Simulation summary

InGaZnO4 (amorphous, quench rate = 270 K/ps), O atom (neighbours Ga at 1.82 Å (which has 5 O), Ga at 1.85 Å (4 O), In at 2.30 Å (6 O), In at 2.62 Å (6 O)), defect-free, quenched sample 2, 1 eV broadening, energy scale calibrated to ZnO's measured peak by r2SCAN with half a core hole (remark: not checked against measurements; a learned potential made the glass) => σ_peak (O K-edge absorption, 1st of 3 peaks) 0.93 Mb, oxygen K-edge photoabsorption cross section at peak 2 of 3 1.19 Mb, O K-edge XANES peak cross-section (peak 3 of 3) 1.20 Mb